Computed values

Ta5Mn in Cmmm was studied in mBEEF, where its density of states N(E) averaged over approximately E_F ± 0.4 eV equals 0.955 states/eV per atom.

Ba6Mg7 in R-3m was studied in GAM, where its density of states N(E) averaged over approximately E_F ± 0.4 eV equals 1.018 states/eV per atom.

A neutral Si vacancy in TiWSi in Pnma (24-atom cell) was studied in r²SCAN+SOC, where its density of states N(E) averaged over approximately E_F ± 0.4 eV equals 0.495 states/eV per atom.

A Ba_{Ca} center in CaHfPd6 in P4/mmm (1 in 4) was studied in optB88-vdW, where its density of states N(E) averaged over approximately E_F ± 0.4 eV equals 0.517 states/eV per atom.

NbV4In in F-43m was studied in r²SCAN-L, where its density of states N(E) averaged over approximately E_F ± 0.4 eV equals 1.241 states/eV per atom.

Within DFT-r2SCAN, TiCr3C2N2 in C2/m is found to have a density of states N(E) averaged over approximately E_F ± 0.4 eV of 0.472 states/eV per atom.

A Pt_{i}^{0} center in La3Pt2NiZn3 in P-62m (27-atom cell) was studied in DFT-HSE06, where its density of states N(E) averaged over approximately E_F ± 0.4 eV equals 0.509 states/eV per atom.

Ir2PtNiAl4 in P4mm was studied in DFT-r2SCAN, where its density of states N(E) averaged over approximately E_F ± 0.4 eV equals 0.271 states/eV per atom.

Within BEEF-vdW, YNi6Ge6 in P-31m is found to have a density of states N(E) averaged over approximately E_F ± 0.4 eV of 0.552 states/eV per atom.

Within DFT-r2SCAN, a C_{i}^{0} center in Fe3ZnAl4 in P4/mmm (32-atom cell) (remark: doubtful) is found to have a density of states N(E) averaged over approximately E_F ± 0.4 eV of 0.376 states/eV per atom, a spin polarization near E_F of -9.60 %, a total magnetic moment per cell of 8.181 μB and a largest local magnetic moment (spin contribution) of 2.316 μB.

Cs2NaWF6 in Fm-3m was studied in DFT-r2SCAN (remark: doubtful: the average over energy may be far from the value at the Fermi level itself, and can even change the other way), where its density of states N(E) averaged over approximately E_F ± 0.4 eV equals 0.838 states/eV per atom.

Within DFT-PBEsol, a Vac_{Sr}^{0} center (4-fold site) in Sr5Pd2Ag in Fmmm (32-atom cell) (remark: doubtful: it relaxed to a cell whose proportions differ from the given one's by over 8%) is found to have a density of states N(E) averaged over approximately E_F ± 0.4 eV of 0.610 states/eV per atom.